Within DFT (LDA), rhombohedral K₄CdAs₂ [R3̄m] is found to have a calculated band gap of 0.65 eV.

tetragonal Gd₂NiAl₄Si₂ [I4/mmm] was studied in MACE-MPA-0 (machine-learned potential), where its formation energy from the elements equals -0.62 eV/atom.